Computed values

Sr2Ca4TeSeS4 (C2, monoclinic); rev-vdW-DF2; harmonic average of the effective mass of holes over crystal directions 0.457 m₀
Ba2AlTaO6 (Fm-3m); HSE06 (remark: doubtful); harmonic average of the effective mass of holes over crystal directions 1.186 m₀
Lu4N2O3 (C2/m, monoclinic); r2SCAN; harmonic average of the effective mass of holes over crystal directions 2.278 m₀
SnSi5C6 (P31m, trigonal); GFN1-xTB (tight binding); harmonic average of the effective mass of holes over crystal directions 1.065 m₀
Y2TeSeH2 (P-6m2, hexagonal); r2SCAN; harmonic average of the effective mass of holes over crystal directions 0.237 m₀
AgAlTe2 (silver aluminum ditelluride) (P-4m2, tetragonal); WC; harmonic average of the effective mass of holes over crystal directions 0.195 m₀
MgBeSn2As4 (I-4, tetragonal); PBEsol; harmonic average of the effective mass of holes over crystal directions 0.122 m₀; Hill-averaged shear modulus GH 29.34 GPa; aggregate Young's modulus Y (VRH) 75.39 GPa; elastic stiffness constant C11 81.35 GPa; elastic stiffness constant C12 46.26 GPa
In2SMoO8 (Cmmm, orthorhombic); PBEsol; harmonic average of the effective mass of holes over crystal directions 0.375 m₀; Hill-averaged shear modulus GH 79.79 GPa; aggregate Young's modulus Y (VRH) 205.3 GPa; isotropic Poisson ratio (VRH) 0.286; vL (polycrystal) 6.635 km s⁻¹